Simulation summary

1. PdCoSi2 (P21/m, No. 11), superlattice with 1/1 periodicity: SCAN density of states N(E) averaged over approximately EF ± 0.4 eV 0.266 states/eV per atom
2. InAg3 (I4/mmm, No. 139): r2SCAN density of states N(E) averaged over approximately EF ± 0.4 eV 0.276 states/eV per atom